Computed values

crystal & symmetry & case & theory & remark & result \\
\hline
Cl on O's site in amorphous In-Ga-Zn oxide (In:Ga:Zn = 3:2:1) & - & at an O site originally bonded to Ga at 1.82 Å, Zn at 1.88 Å, In at 2.14 Å, Fermi level at the conduction band minimum, against ½Cl2 and ½O2 & r2SCAN & a learned potential made the glass; not checked against measurements; one site in one model & formation energy (charge +1) 1.96 eV; formation energy (charge -1) 4.15 eV \\
Co5 cluster adsorbed on clean MgO(100) & - & lowest form found, unreacted with the surface & rev-vdW-DF2 & the same calculation in r2SCAN+rVV10 missed its lab check; a cluster changed between flat and heaped in this method; the flat form isn't level & binding energy per atom against isolated adatoms (positive if bound) 1.64 eV; energy to detach one atom as an isolated adatom 1.88 eV; energy per atom relative to the bulk metal 2.22 eV; binding energy per atom against free atoms (positive if bound) 2.95 eV; energy to split into adsorbed clusters of 3 and 2 atoms 2.31 eV \\
bare (001) face of TiSi$_2$ in the C54 structure (Strukturbericht notation) & - & reaction Hf(NMe2)4 → C8H23HfN4* + H* (by C-H scission; Hf(NMe2)4 = tetrakis(dimethylamido)hafnium) at a full inhibitor layer of butanal (bound by butanal → C4H7O* + H*; 3.8 per nm²), less one molecule per cell,, 1.57 nm² cell & optB88-vdW//r²SCAN+rVV10 & not checked against measurements; a product has no bond to the surface, and might desorb; the inhibitors move aside, over an unknown barrier; the slab has a lower form & reaction energy (from the separated reactants to the adsorbed products) -0.20 eV \\
bare RuAl(110) surface & - & Cl atom (in Cl3OW; bonded to W, and to Al and 2 Ru of the surface) of reacted WOCl4 (split into Cl3OW (on Al and Ru) and Cl (on Al and Ru)), coverage 1.00 per nm² & RPBE ΔSCF on r²SCAN+rVV10 geometries & not checked against measurements; other products may be lower & core-level Cl 2p3/2 binding-energy shift (relative to Cl bonded to W in gaseous WOCl4, after adding the adsorbate-free surface's work function) -2.34 eV \\
amorphous In-Ga oxide (In:Ga = 1:1) & - & O atom (bonded to 3 In and 1 Ga; 3.53 Å from the defect) at interstitial H (charge -1; as a hydroxyl; nearest metals Ga at 2.4 Å, In at 2.6 Å, Ga at 2.9 Å, Ga at 3.0 Å and Ga at 3.1 Å) & LAK on r²SCAN geometries & such values missed their lab check; a learned potential made the glass; metals trap two of the electrons, and in HSE06 such forms are almost never as stable as charge +1; includes a lasting rearrangement of the glass & quadrupole coupling C_Q of ¹⁷O 2.71 MHz \\
α-cristobalite SiO2(101) with 4.9 single silanols per nm² & - & C atom (in C3H7Cl3MoO; bonded to H, O and 2 C) of the adsorbed product of the step O-MoCl4* + iPrOH → O-MoCl3(OiPr)* + HCl (earlier: MoCl5 binds at O-H and loses Cl as HCl), coverage 0.61 per nm² & HSE06 ΔSCF on r²SCAN+rVV10 geometries & not checked against measurements; the product may have lower forms & core-level C 1s binding-energy shift (relative to C bonded to H, O and 2 C in gaseous iPrOH) 0.15 eV \\
gas-phase dissociative electron attachment e⁻ + BH2(NEtMe) → BH(NEtMe) + H⁻ & - & - & CCSD(T)//ωB97X-D3(BJ) & not checked against measurements & thermochemical threshold energy at 0 K 3.80 eV \\
a 4-atom Ti cluster on TiN(111), with a full layer of O in the places of the next N & - & lowest form found, unreacted with the surface & r²SCAN+rVV10 & this method missed its lab check; rests on an intact structure that is metastable against reacting with the surface; its magnetic state differs between methods; an idealized termination & binding energy per atom against isolated adatoms (positive if bound) -0.70 eV; energy to detach one atom as an isolated adatom -0.99 eV; energy per atom relative to the bulk metal 0.33 eV; binding energy per atom against free atoms (positive if bound) 4.55 eV; energy to split into adsorbed clusters of 2 and 2 atoms -0.90 eV \\
pristine W(110) & - & reaction pyridine → C5H4N* + H* (by C-H scission), 1.13 nm² cell & rev-vdW-DF2//r²SCAN+rVV10 & not checked against measurements & reaction energy (from the separated reactants to the adsorbed products) -3.11 eV \\
isolated neutral N–Bi diatomic system & - & lowest electronic state found, head-on collision, by centre-of-mass energy & scalar-relativistic CCSD(T) & not checked against measurements; lacks spin-orbit coupling, which matters here & distance of closest approach (at 1 eV) 1.553 Å; distance of closest approach (at 3 eV) 1.496 Å; distance of closest approach (at 10 eV) 1.370 Å; distance of closest approach (at 30 eV) 1.194 Å; distance of closest approach (at 100 eV) 0.945 Å; distance of closest approach (at 300 eV) 0.712 Å \\
perovskite-phase SrTiO$_3$ with Ba occupying 3 of the Sr sites in 4 formula units & - & lowest arrangement found, (001) film at -3% biaxial strain, space group P4mm, pseudocubic axes a ≤ b & PBEsol & not checked against measurements; for one orientation of the dopants; the cell is polar, so this may be a frozen ferroelectric's response; omits the quantum motion that keeps real SrTiO3 non-polar; includes local shifts around the defects & ionic polarization from formal charges 32.9 μC/cm² \\
CH$_2$ adsorbed on the CH$_3$-precovered Al-terminated θ-CuAl$_2$(001) surface (8.2 CH$_3$/nm²) & - & 1.46 nm² cell & optB88-vdW//rev-vdW-DF2 & the same calculation in rev-vdW-DF2 missed its lab check on clean surfaces; the surface itself rearranges; the layer rearranges into a higher form than its reference, and a lower one may exist & formation energy (against CH4(g) and H2(g)) 1.36 eV; change in adsorption energy from the clean surface (positive if weaker) 1.17 eV \\
the gas-phase dissociative electron attachment e⁻ + GeH2(NH3) → GeH2⁻ + NH3 & - & - & ωB97M-V//ωB97X-D3(BJ) & not checked against measurements & thermochemical threshold energy at 0 K -0.13 eV \\
monoclinic ZrO$_2$ & P2$_1$/c & N$_\text{i}$ defect, charge +2, spin 1/2, about C1 symmetry, nucleus: O with 4 Zr at 2.10 to 2.27 Å, 2.46 Å from the atom with the most spin & r²SCAN on HSE06 geometries & in a test radical the isotropic part was over 25% off the all-electron value & isotropic ¹⁷O hyperfine coupling a -13.4 MHz; axial ¹⁷O hyperfine coupling b (A∥ = a + 2b) -3.67 MHz \\
amorphous In-Ga-Zn oxide (In:Ga:Zn = 1:3:6) & - & Zn atom (neighbours O at 1.88, 1.88 and 1.90 Å; nearest metal Zn at 2.80 Å; 1.69 Å from the defect) at an O vacancy holding one H (charge 0; as H on metal; the missing O was bonded to 1 Ga and 3 Zn; nearest metals Zn at 1.6 Å, Zn at 1.7 Å, Zn at 1.8 Å, Zn at 3.5 Å and Zn at 3.5 Å) & LAK on r²SCAN geometries & a learned potential made the glass; this form is never the stable one in HSE06 & net s spin on the atom (in its PAW sphere) -0.005 electrons; net p spin on the atom (in its PAW sphere) 0.005 electrons; net d spin on the atom (in its PAW sphere) 0.016 electrons \\
TaN & P$\bar{6}$m2 & boron trapped by the tantalum vacancy, B next to 2 N, including the vacancy's formation, B taken from B2H6 with release of H2, removed Ta referred to the pure element & RPBE on rescaled r²SCAN geometries & not checked against measurements & solution energy (without zero-point energy) 4.72 eV; solution energy (with zero-point energy from r2SCAN) 4.42 eV \\
amorphous form of InGaZnO$_4$ & - & O atom (bonded to 1 In and 2 Ga; 2.02 Å from the defect) at an O vacancy (charge +2; the missing O was bonded to 1 In, 2 Ga and 1 Zn; nearest metals Ga at 2.2 Å, Ga at 2.2 Å, In at 2.3 Å, Zn at 2.7 Å and In at 3.3 Å) & r2SCAN & not checked against measurements; a learned potential made the glass; without the cell's charged background, about 0.2 eV higher per unit of positive charge; with the core hole its sign may differ & initial-state O 1s binding-energy shift (relative to its element's mean in the defect-free film) 0.06 eV; initial-state O 1s binding-energy shift (relative to the same atom without the defect) 0.17 eV \\
bare Rh(111) surface & - & O atom (bonded to 3 Rh of the surface) of reacted O3 (split into O (on Rh) and O2 (on Rh)), coverage 1.01 per nm² & RPBE ΔSCF on r²SCAN+rVV10 geometries & other products may be lower & core-level O 1s binding energy (from the Fermi level, calibrated to one measured line) 529.95 eV \\
Nb$_4$V$_2$Si$_5$ & Ibam & r2SCAN structure, axes c < a < b & r²SCAN + Boltzmann transport with a constant mean free path & not checked against measurements & transverse orbital magnetoresistance Δρ/ρ (averaged over three axes, with field times mean free path at 100 T nm) 5.5 %; transverse orbital magnetoresistance Δρ/ρ (averaged over three axes, with field times mean free path at 1000 T nm) 100 %; longitudinal orbital magnetoresistance Δρ/ρ (averaged over three axes, with field times mean free path at 100 T nm) 2.6 %; longitudinal orbital magnetoresistance Δρ/ρ (averaged over three axes, with field times mean free path at 1000 T nm) 30 % \\
a Ge dangling bond (backed by three Si) near the interface of SiO2 on relaxed Si0.75Ge0.25(001) & - & 0.5 Å into the Si0.75Ge0.25 from interface 2, total charge 0, reaction: Ge• + H2 → Ge-H + H & r2SCAN & one path at one site in one model; the end was held apart, and is no minimum; a doubtful saddle; no saddle lies above both ends; only H's modes are counted; the same calculation in HSE06 missed its lab check & zero-point correction to the forward barrier (with hydrogen) -0.100 eV; zero-point correction to the forward barrier (with deuterium) -0.071 eV; zero-point correction to the reverse barrier (with hydrogen) 0.000 eV; zero-point correction to the reverse barrier (with deuterium) 0.000 eV; zero-point correction to the reaction energy (with hydrogen) -0.100 eV; zero-point correction to the reaction energy (with deuterium) -0.071 eV \\
the gas-phase reaction InCl2(OMe) → InCl(OMe) + Cl & - & - & ωB97M(2)//PBE0-D3(BJ) & not checked against measurements & bond dissociation enthalpy at 298 K 364.0 kJ/mol \\
electron ionization of gaseous Ga(NCO)$_3$ with neutral loss of Ga(NCO)$_2$ to leave NCO⁺ and 2 free electrons & - & - & ωB97M-V//ωB97X-D3(BJ) & not checked against measurements & thermochemical threshold energy at 0 K 15.86 eV \\
adsorbed MoO(NH$_3$)Cl$_2$ on β-phase Mo$_2$N(001) with a mixed Mo–N termination & - & - & RPBE//rev-vdW-DF2 & the same calculation in rev-vdW-DF2 missed its lab check; some starts fell apart, so it may be short-lived & formation energy (against Mo(s), HCl(g), NH3(g), H2O(g) and H2(g)) -3.49 eV \\
one K atom on free-standing monolayer h-BN with a four-atom hole (one B and its three neighbours) & - & - & RPBE on r²SCAN+rVV10 geometries & the same calculation in r2SCAN+rVV10 missed its lab check & binding energy (at its deepest site, against the free atom, positive if bound) 0.39 eV; energy relative to the free atom (at the transition state for passing through) 2.62 eV; energy relative to an adatom on the pristine sheet (at its deepest site) -0.47 eV; energy relative to an adatom on the pristine sheet (at the transition state for passing through) 2.54 eV \\